We ran VASP (PBEsol) on a solid solution of 40 mol% GaSb in GaAs, Zn-doped at a level of 10^19.18 cm⁻³, grown under hydrogen (10^−1 bar, 550 °C, anion share 0.5) and thermally annealed at 450 °C and found that its log10 of the free hole concentration p in cm⁻³ is 19.18 and its solute supersaturation Δμ is -0.530 eV.
We ran VASP (PBEsol with hybrid band edges) on 1100 °C-grown WSe<sub>2</sub> + 40% WS<sub>2</sub> alloy (anion share 0.6, Ta dopant at 10^20.61 atoms/cm³) and found that its log10 of the free hole concentration p in cm⁻³ is 20.61, its solid solubility as log10(atoms/cm³) is 20.75 and its solute supersaturation Δμ is -0.0908 eV.
We ran VASP (PBEsol with hybrid band edges) on a crystal of GaSb grown at anion share 0 and a temperature of 700 °C, with silicon doping of 10^19 per cm³ and found that its log10 of the free hole concentration p in cm⁻³ is 19.23, its acceptor binding energy is 0.0101 eV and its solute supersaturation Δμ is -0.361 eV.
When WSe2, doped with 10^19 cm⁻³ Nb, grown at 1100 °C with anion share 0.55 is calculated with HSE06 defect energies in mass action, the log10 of the free hole concentration p in cm⁻³ is 18.17, the solid solubility as log10(atoms/cm³) is 21.03 and the solute supersaturation Δμ is -1.20 eV.